DFT results

| formula | functional | remark | segregation energy, E_seg, with respect to the most stable bulk site in Ru (negative for attraction) [eV] |
|---|---|---|---|
| boundary diffusion of Nb in hcp Ru along the (10-11)[1-210] symmetric tilt boundary | RPBE | the same calculation in r2SCAN missed its lab check | -0.37 |